DFT results

At the DFT-r2SCAN level, PdSi (palladium monosilicide) [Pnma, No. 62] (MnP-type structure, axes b < a < c, in shear on (101) along [010], other stresses relaxed) shows a Si–Si distance for the most elongated Si–Si neighbor pair under 0% shear strain of 2.762 Å, a Si–Si distance for the most elongated Si–Si neighbor pair under 1.4% shear strain of 2.788 Å, a Si–Si distance for the most elongated Si–Si neighbor pair under 3.5% shear strain of 2.829 Å, a Si–Si distance for the most elongated Si–Si neighbor pair under 7% shear strain of 2.900 Å, a Si–Si distance for the most elongated Si–Si neighbor pair under 10.5% shear strain of 2.970 Å and a Si–Si distance for the most elongated Si–Si neighbor pair under 12.2% shear strain of 2.990 Å.